Calculations on NbRuIrCu (Pmmm) with r²SCAN yield a DOS within ~0.2 eV of EF of 0.893 states/eV per atom and an average Fermi velocity of 2.932 10⁵ m/s.
With OFR2, we obtain for Co1 Ti2 (I4/mmm) (at a pressure of 2 GPa) a DOS within ~0.2 eV of EF of 0.793 states/eV per atom, an average Fermi velocity of 3.268 10⁵ m/s, a spin polarization near EF of -0.95 % and a largest on-site spin moment of 0.751 Bohr magnetons.
Calculations on Al1 Lu1 (Pm-3m) ([001] axis strained uniaxially by -1.6%) with r²SCAN+SOC yield a DOS within ~0.2 eV of EF of 0.365 states/eV per atom, an average Fermi velocity of 6.848 10⁵ m/s, an E(ε) − E(0) of 0.643 meV per atom and a tension-positive uniaxial stress of -0.607 GPa.
Calculations on KSrZr2O6 (P4/mmm) with GGA-PBEsol yield a DOS within ~0.2 eV of EF of 0.571 states/eV per atom.
With optB88-vdW, we obtain for B2 RuAl (+3% [001]/[110] shear strain) a DOS within ~0.2 eV of EF of 0.813 states/eV per atom, an average Fermi velocity of 5.441 10⁵ m/s, an E(ε) − E(0) of 4.399 meV per atom and a σ_shear of 3.444 GPa.
With r²SCAN+rVV10, we obtain for Ir1 Ni1 Si1 (P42/mmc) a DOS within ~0.2 eV of EF of 0.413 states/eV per atom, a direction-averaged Drude plasma frequency of 6.204 eV, an ab-plane unscreened plasma frequency of 6.531 eV, a c-axis unscreened plasma energy of 5.491 eV, a ρ × λ (directional average) of 10.35 10⁻¹⁶ Ω m² and a product of resistivity and electron mean free path in the ab plane of 9.528 10⁻¹⁶ Ω m².
With GGA-PBEsol, we obtain for As4 Ca2 Hf1 Zr1 (P2/m) (using the Ca2HfZrP4 cell parameters) a DOS within ~0.2 eV of EF of 0.158 states/eV per atom.
Calculations on As1 La1 Rh1 (I41md) ((001)-plane biaxial strain: -0.75%) with HSE yield a DOS within ~0.2 eV of EF of 0.394 states/eV per atom, an E(ε) − E(0) of 0.866 meV per atom and an avg. in-plane stress (+ = tension) of -0.867 GPa.